## Si(111), with one OH on each top Si atom, ordered monolayer of the aminosilane C22H49NSi (O-H* + R-SiMe2(NMe2) → O-SiMe2R* + HNMe2, R = octadecyl)
BEEF-vdW on rev-vdW-DF2 geometries results
remark: this kind of calculation missed its lab check
surface coverage that minimizes the energy per molecule (out of 2.23, 2.61 and 3.13): 2.23 molecules/nm²

## GaN (P63mc) with Sc on 6.25% of the Ga sites (2.7×10²¹ cm⁻³), periodic array of neutral dopants, at the undoped r2SCAN lattice, no spin-orbit coupling
LAK on r2SCAN geometries results
remark: not checked against measurements
centre of the Sc d level in the conduction band measured from the top of the valence band: 5.42 eV
bottom of the Sc d level in the conduction band, measured from the valence band maximum: 4.82 eV
E$_{top}$ − E$_{VBM}$ for the Sc d level in the conduction band: 6.54 eV
occupancy of the Sc d level in the conduction band: 0.0 %
Sc-projected weight of the Sc d resonance in the conduction band: 54 %

## Si-O bond-breaking step in wet etching of Ti silicate by aqueous HF plus H$_3$O⁺ (cluster model SiF$_3$-OTi(OH)$_3$), explicit solvation by 3 extra waters, 1 molar etchant in preassociated form, associative channel, distinct from the lowest channel identified
ωB97M-V/C-PCM//B3LYP-D4 results
remark: this method missed its lab check; the metal has fewer neighbors than in many solids, so may react far more easily than its film; the metal may hold too few waters; forms with a further bridge, which can be much lower, were left out
largest free energy barrier at 25 °C measured from the reactants or any preceding minimum: 43.0 kJ/mol

## Zn cluster with 4 atoms on Co(0001), before reaction with the surface
RPBE results
remark: the same calculation in r2SCAN+rVV10 missed its lab check; a larger cell may hold a lower, longer shape
heaped or upright minus flat-lying energy difference: 0.46 eV

## Si$_2$H$_6$* → 2 SiH$_3$* on the Si-terminated HfSi(210) surface (b < c < a)
r2SCAN+rVV10//rev-vdW-DF2 results
remark: the same calculation in rev-vdW-DF2 missed its lab check
transition-state energy relative to the gas-phase reactant: -1.51 eV

## Ru(0001), with a quarter layer of O in hcp hollows (2×2), recoil ejection of O from the surface, topmost O, bonded to 3 Ru atoms of the slab, initial velocity along the outward normal, 1.01 nm² supercell, T = 0 K
PBEsol on r2SCAN geometries results
remark: the same calculation in r2SCAN missed its lab check on differences between elements' cohesive energies
rigid dissociation energy for loss of neutral O (no atoms relaxed): 6.68 eV

## amorphous indium-gallium oxide (1:5 In:Ga), O atom (bonded to 3 Ga; 3.05 Å from the defect) at an O vacancy holding one H (charge -1; as H on metal; the missing O was bonded to 3 Ga; nearest metals Ga at 1.7 Å, Ga at 1.8 Å, Ga at 2.2 Å, In at 3.2 Å and Ga at 3.4 Å)
HSE06 on r2SCAN geometries results
remark: such values missed their lab check; a learned potential made the glass; metals trap two of the electrons, and in HSE06 such forms are almost never as stable as charge +1
¹⁷O NMR quadrupolar coupling parameter C_Q: 5.96 MHz

## hexagonal NbSi$_2$ [P6$_2$22, #180], tin incorporated on the niobium sublattice, rich limits from the elemental reference phases or the onset of spontaneous vacancy formation, neglecting secondary compound phases
RPBE on r2SCAN geometries results
remark: not checked against measurements
solution energy of Sn under Nb-rich conditions, relative to bulk Sn: 5.10 eV
solution energy of Sn under Si-rich conditions, relative to bulk Sn: 3.52 eV

## In DB (neighbors: 2 P, 1 O) near the Al$_2$O$_3$/InP(001) interface (In-terminated InP), 0.4 Å into the InP from interface 2, the lower cation-terminated (001) face of InP against Al2O3, total charge 0, reaction: In-H + H2O → In-OH + H2
r2SCAN + harmonic transition-state theory results
remark: one path at one site in one model; an end point may not be fully relaxed; only H's modes are counted; no tunnelling; not checked against measurements
H/D KIE for the reverse step at 125 °C: 1.8
H/D KIE for the reverse step at 400 °C: 1.9

## cubic GaAs, hydrogen interstitial complexed with a gallium-on-arsenic antisite, N↑ − N↓ equivalent to 0 μB at q = +1 and 1 μB at q = 0
DD-r2SCAN + one-dimensional multiphonon theory with HSE06 coupling results
remark: the spin is unsure; from an extrapolated curve; other routes probably dominate; depends on where the coupling is taken; such values missed their lab check badly, and real capture can be far faster
direct multiphonon electron capture cross-section at room temperature, charge state +1: 1.7e-21 cm²

## cubic Y$_2$O$_3$, missing oxygen atom complexed with germanium incorporated on the yttrium sublattice, charge -1, on the Y site with 6 O at 2.25 to 2.33 Å, atom: O with 1 Ge at 1.91 Å and 3 Y at 2.32 to 2.36 Å, 1.9 Å from the defect
r2SCAN ΔSCF results
remark: such values missed their lab check
ΔE$_B$(O 1s) relative to the perfect crystal: 0.18 eV
initial-state component of the oxygen 1s XPS chemical shift, referenced to the defect-free host: 0.43 eV
final-state contribution to the O 1s core-level shift relative to the perfect crystal: -0.25 eV

## α-AlF$_3$, (11$\bar{2}$0) surface, ligand transfer F* + Hacac → acac* + HF, which hands acac to a top Al atom (originally bonded to 5 F), 1.39 nm² slab cell
ωB97M-V//r2SCAN+rVV10 results
remark: r2SCAN+rVV10 missed its lab check on barriers; a lower path may exist; the product has a lower form; the saddle may be that of another motion
overall barrier including desorption (largest rise from any state to a later one): 1.48 eV

## atomic H on Al–Ni-terminated NiAl(110) in the presence of 5.3 adsorbed Al(CH$_3$) per nm², slab cell with a surface area of 0.94 nm²
RPBE//rev-vdW-DF2 results
remark: the same calculation in rev-vdW-DF2 missed its lab check on clean surfaces
E$_{form}$ (ref. H$_2$(g)): -0.06 eV
adsorption energy penalty vs. the clean surface (positive = weaker binding): 0.12 eV

## HfO2 [Pca21], F on O's site next to Y on Hf's site, charge -1, spin 1/2, on the O site with 3 Hf at a mean 2.10 Å, about C1 symmetry, nucleus: Hf with 7 O at 2.04 to 2.27 Å, 5.75 Å from the atom with the most spin
HSE06 results
remark: this charge is never the stable one; the electron may be partly the host's own
Voronoi spin population of the atom: 0.004 electrons
d-projected spin magnetization within the atom's PAW sphere: 0.003 electrons

## 4H-SiC [P63mc], Ti on Si's site next to interstitial C, 4H polytype, charge -1, spin 1/2, on the quasi-cubic site of Si, about Cs symmetry, nucleus: Ti with 5 C at 1.91 to 2.09 Å, part of the defect, 1.91 Å from the atom with the most spin
DD-PBE0 on HSE06 geometries results
remark: not checked against measurements
nuclear quadrupole coupling constant C$_Q$ of ⁴⁷Ti: -46.9 MHz

## wurtzite GaN [P6$_3$mc, #186], phosphorus incorporated on the nitrogen sublattice complexed with beryllium incorporated on the gallium sublattice, charge 0, spin 1/2, about Cs symmetry, nucleus: Ga with 3 N at 1.92 to 1.94 Å and 1 P at 2.24 Å, 2.24 Å from the atom with the most spin, mean of 2 alike
r2SCAN on HSE06 geometries results
remark: the sign means little, as η is near 1
⁶⁹Ga nuclear quadrupole coupling eQV_zz/h: -6.26 MHz

## layered hexagonal (held flat) AlN with Zn on 16.7% of the cation sites and Ti on 16.7% of the cation sites, clamped to the wurtzite phase's (0001) plane at +3% biaxial strain, one quasi-random Al32Zn8Ti8N48 cell
LDA results
remark: not checked against measurements
energy referenced to the wurtzite film: 109.9 meV per formula unit

## bare Al(111) substrate, ordered monolayer of the thiol C12H23F3S (R-SH → RS* + ½ H2, R = 12,12,12-trifluorododecyl), 4.84 molecules/nm², 1 per cell
BEEF-vdW on rev-vdW-DF2 geometries results
remark: not checked against measurements
work function of the unfunctionalized surface: 4.32 eV

## OH-terminated α-cristobalite SiO$_2$(101) with 4.9 single Si-OH groups per nm², band of the Si-O stretch of OH bonded to Si (mixed with the motion of the slab's own bonds; bend of OH bonded to Si; the higher in wavenumber of 2 such; 2 modes per cell) at the reacting site after the step O-H* + SiMe2(NMe2)2 → O-SiMe2(NMe2)* + HNMe2, 1.6 nm² per periodic cell
rev-vdW-DF2 results
remark: the product may have lower forms
average bond length for the stretching mode: 1.632 Å

## monoclinic ZrO2 [P21/c], Cr on Zr's site, charge +1, spin 1/2, about C1 symmetry, nucleus: Zr with 7 O at 2.06 to 2.31 Å, 3.33 Å from the atom with the most spin
HSE06 results
Voronoi spin population of the atom: 0.003 electrons
PAW-sphere s spin population of the atom: 0.002 electrons
d-projected spin magnetization within the atom's PAW sphere: 0.002 electrons

## splitting of surface-bound Rh(CF$_3$C(O)CC(CF$_3$)O)(CO)$_2$ into surface-bound Rh(CO)$_2$ and CF$_3$C(O)CC(CF$_3$)O on rhodium(100)
RPBE//rev-vdW-DF2 results
remark: this method puts whole depositions too far uphill
reaction energy E$_{rxn}$, non-interacting separate adsorbates: -0.58 eV

## B on an interstitial site of the Al-terminated θ-CuAl$_2$(001) / N-terminated WC-type TaN(0001) coincidence interface, 1.08 nm² of interface per solute atom, surface cell ratio 3:15, relative rotation 15°, residual TaN strain 0.1% / -3.7%
r2SCAN results
remark: this method missed its lab check; an idealized interface, with no sites tried inside the TaN; may depend strongly on the coverage; the conductor would break within itself first; the fracture surfaces are metastable
Δ(2γ_int) per solute atom in the Rice-Wang model, solute on the TaN fracture surface (negative = embrittling): -2.35 eV
W$_{sep}$(segregated) − W$_{sep}$(clean) per unit area, solute on the TaN fracture surface: -0.35 J/m^2

## orthorhombic Ni$_2$Si [Pnma, #62], osmium diffusing by the vacancy mechanism, Ni-substitutional, in a pair with V_Ni, axes chosen so that c > a > b
optB86b-vdW on r2SCAN geometries results
remark: not checked against measurements
vacancy–solute binding energy, positive for attraction: 0.16 eV

## Cu at the Σ5 (001) twist grain boundary in fcc Ir, substituting for Ir, 2.71 solute atoms per nm²
r2SCAN + Landauer transport results
remark: this method missed its lab check on pure metals' clean boundaries; may not be converged
solute contribution to the specific grain boundary resistance: 0.139 fΩ m²
area-specific resistance: 0.743 fΩ m²
electron reflection coefficient R (mean): 60.1 %
area-normalized Landauer conductance: 0.8088 ×10¹⁵ S/m²

## ZnTe (space group F-43m) doped with Ga to 1.1×10²¹ cm⁻³ (6.25% substitution of Zn), periodic impurity array (q = 0), undoped r2SCAN+rVV10 latt. params., w/o SOC
r2SCAN results
remark: not checked against measurements; a negative gap means that bands overlap; its carriers are neither clearly free nor bound
theoretical occupied–unoccupied gap of the doped cell on the sampled k-grid: -0.119 eV

## InGaZnO4 (R3m) with Sc on 6.25% of the Zn sites (7.7×10²⁰ cm⁻³), crystal with Ga and Zn in separate layers, periodic array of neutral dopants, at the undoped r2SCAN lattice, no spin-orbit coupling
LAK on r2SCAN geometries results
remark: not checked against measurements
Ω$_{cell}$ × rms electron–dopant matrix element M$_{kk}$′ for k and k′ 0.60 Å⁻¹ apart at 1.09 eV from the band edge: 12 eV Å³

## antipolar orthorhombic (Pbca) HfO2 with Al on 6.25% of the cation sites and V on 6.25% of the cation sites, stress-free, one quasi-random Hf28Al2V2O64 cell
r2SCAN+rVV10 results
remark: not checked against measurements
energy difference from the polar Pca2_1 phase, E − E(Pca2_1): 10.8 meV per formula unit

## amorphous indium-zinc oxide (2:1 In:Zn), O atom (bonded to 3 In and 1 Zn at 1.96 to 2.42 Å), quenched sample no. 8, free of defects
r2SCAN with semicore states results
remark: such values missed their lab check; a learned potential made the glass; the sign means little, as η is near 1
¹⁷O NMR quadrupolar coupling parameter C_Q: -2.52 MHz

## CH$_3$ on the Si-terminated (111) surface of CoSi$_2$ precovered with 9.9 Cl/nm², slab cell with a surface area of 1.12 nm²
RPBE//rev-vdW-DF2 results
remark: the same calculation in rev-vdW-DF2 missed its lab check on clean surfaces; the surface itself rearranges; the layer rearranges into a higher form than its reference, and a lower one may exist; an adsorbed state may be short-lived; the layer has a lower arrangement that the search missed; may include a further rebuilding of the surface
E$_{ad}$ (negative = bound): -0.56 eV
adsorption energy penalty vs. the clean surface (positive = weaker binding): 1.33 eV

## melt-quenched amorphous InGaZnO$_4$ (quench rate 3 K/ps), O atom (bonded to 1 In, 1 Ga and 1 Zn; to 1 In, 1 Ga and 2 Zn without the defect; 3.56 Å from the defect) at interstitial H (charge +1; as a hydroxyl; nearest metals Zn at 2.3 Å, Zn at 2.4 Å, Zn at 2.5 Å, Ga at 2.6 Å and In at 2.9 Å)
r2SCAN results
remark: not checked against measurements; a learned potential made the glass; includes a lasting rearrangement of the glass; without the cell's charged background, about 0.2 eV higher per unit of positive charge; with the core hole its sign may differ
initial-state O 1s core-level binding energy shift relative to the O average in the defect-free film: -0.16 eV
ΔE$_B$(O 1s, initial state) with respect to the same site in the defect-free cell: -0.55 eV

## van der Waals bilayer of WSSe in AbA BcB registry with the S sides of its two S-W-Se layers facing each other, ε$_{biaxial}$ = -4%, registry given bottom first, anions in caps
r2SCAN+rVV10 results
remark: not checked against measurements
2D electron density lost by the bottom layer to the top layer: 1.56 ×10¹² cm⁻²

## transition state for the oxidative addition reaction Pt(CH$_2$CHCH$_2$)$_2$ + CH$_4$ → PtH(CH$_2$CHCH$_2$)$_2$(CH$_3$) in the gas phase, reaction path with spin multiplicity 1
ωB97X-D3(BJ) results
magnitude of the imaginary vibrational frequency: 893 cm^-1
net charge of the first reactant fragment from Hirshfeld population analysis: 0.07 e